Computed values

PBEsol+D3(BJ) predicts that Ag2CdSnBr6 [R3] (remark: doubtful: it includes the strain energy of another functional's geometry) has a formation energy from the elements of -0.77 eV per atom.
DFT-LDA predicts that Sb2O5 [Fdd2] (-1% biaxial strain parallel to (001)) has a calculated min. direct gap of 1.295 eV.
PET-OMat-S+D3(BJ) (machine-learned potential) gives HfS3 [P2_1/m] a mean atomic volume of 19.8 Å³/atom.
r2SCAN meta-GGA gives CdMgAsO4F [C2/c] an effective mass of electrons of 0.36 m₀.